Calculated properties

Within vdW-DF-cx, orthorhombic Ta3NbPt5 [#44] (remark: doubtful: it includes the strain energy of another functional's geometry) is found to have an energy of mixing from Ta4Pt5 and Nb4Pt5 in the I4/mmm structure of -1.327 meV/atom.